Formula, Space group, Case, Method, Result
GeSi3, P-4m2, "Zr on Si's site, an ordered alloy, on the 2g site with 2 Si + 2 Ge neighbours at a mean 2.38 Å", DD-RSH-CAM, nearest-neighbor Zr-Si distance (charge state 0) 2.54 Å; magnitude of the Zr displacement from its lattice site for defect charge 0 0.94 Å
adsorbed F atom on the bare (110) surface of niobium, -, adsorbate surface density 0.81 × 10¹⁸ m⁻², rev-vdW-DF2, shortest F_ads–Nb_surf bond distance 2.24 Å